Calculated properties

[HSE06] low-density amorphous InGaZnO4 (4.75 g/cm³) with one O atom replaced by F, where the host O had one 1.83 Å bond to Ga and two bonds to In of 2.10 and 2.21 Å (remark: a learned potential made the glass; not checked against measurements; one site in one model): reaction energy for filling the oxygen vacancy with ½F2 (charge state 0 → +1, Fermi level at the CBM, negative if favorable) = -3.60 eV, reaction energy for filling the oxygen vacancy with ½F2 (charge state +2 → +1, Fermi level at the CBM, negative if favorable) = -5.14 eV